crystal & symmetry & functional & result \\
\hline
triclinic cupric tungstate & P-1, No. 2 & DFT-r2SCAN & effective mass of electrons 5.50 m₀ \\
monoclinic K2Na2NpO4 & C2/m, No. 12 & r2SCAN+U & formation energy relative to the convex hull 23 meV per atom; ρ 4.43 g cm⁻³ \\